Q: What does HSE06 give for orthorhombic Ti5WGe2Si2 (space group Cmmm) (remark: doubtful: it includes the strain energy of another functional's geometry)?
A: The formation energy from the elements is -0.4 eV atom⁻¹.

Q: What does PET-OMat-S (machine-learned potential) give for monoclinic SnWMoSeS5 (space group Cm) (remark: doubtful: it includes the strain energy of another functional's geometry)?
A: The formation energy from the elements is -0.4 eV atom⁻¹.

Q: What does rev-vdW-DF2 give for HfPtSe3Te (space group C2/m)?
A: The formation energy from the elements is -0.7 eV atom⁻¹.

Q: What does optPBE-vdW give for hexagonal Zr6CuAs2 (space group P-62m) (remark: doubtful: it includes the strain energy of another functional's geometry)?
A: The formation energy from the elements is -0.6 eV atom⁻¹.

Q: What does rVV10 give for a sheet of Ni2PTe2 (space group P63/mmc) (1 layer)?
A: The formation energy from the elements is -0.1 eV atom⁻¹.

Q: What does r2SCAN give for Co5Al6 (space group Immm)?
A: The formation energy from the elements is -0.5 eV atom⁻¹.

Task: estimate the vdW-DF3-opt2 result for InGa4Te7 (space group Pmn21) (remark: doubtful: it includes the strain energy of another functional's geometry).
Answer: formation energy from the elements -0.2 eV atom⁻¹

Task: estimate the AM05 result for triclinic Zn2GeSiAs4 (space group P1) (remark: doubtful: it includes the strain energy of another functional's geometry).
Answer: formation energy from the elements -0.1 eV atom⁻¹

Task: estimate the r2SCAN result for monoclinic In3GaSb2Bi2 (space group C2).
Answer: formation energy from the elements -0.1 eV atom⁻¹

Q: What does PBEsol give for monoclinic Sn2Si7C3 (space group Cm)?
A: The formation energy from the elements is 0.4 eV atom⁻¹.

Q: What does OFR2 give for tetragonal Zn2CdHgTe4 (space group I-42m) (remark: doubtful: it includes the strain energy of another functional's geometry)?
A: The formation energy from the elements is -0.4 eV atom⁻¹.

Task: estimate the PET-OMat-S (machine-learned potential) result for cubic ZrTaNi4 (space group F-43m).
Answer: formation energy from the elements -0.3 eV atom⁻¹